Computed values

DFT (r2SCAN) run on TmCu2Si2 (I4/mmm) finished: EFG V_zz (Cu) = -1.29 ×10²¹ V/m², (V_xx − V_yy)/V_zz at the Cu site = 0.00, Cu quadrupolar coupling magnitude = 6.85 MHz, maximum copper nuclear quadrupole resonance (NQR) frequency = 3.42 MHz, EFG V_zz (Si) = 0.89 ×10²¹ V/m², (V_xx − V_yy)/V_zz at the Si site = 0.00
DFT (r2SCAN) run on SnIrSe (P2_1/c) finished: cell volume per atom = 20.4 Å³/atom
r²SCAN+rVV10 run on La3RhBi (Cmcm) finished: mean Bader charge on lanthanum atoms = 1.16 e, mean Bader charge on rhodium atoms = -1.85 e, mean Bader charge on bismuth atoms = -1.62 e
DFT (r2SCAN) run on stibiocolumbite (NbSbO4) finished: occupation n_4d per Nb atom = 2.5, centroid of the occupied Nb 4d PDOS (E_VBM = 0) = -4.02 eV, occupation n_5s per Sb atom = 1.6, centroid of the occupied Sb 5s PDOS (E_VBM = 0) = -5.85 eV, occupation n_5p per Sb atom = 1.4, centroid of the occupied Sb 5p PDOS (E_VBM = 0) = -3.66 eV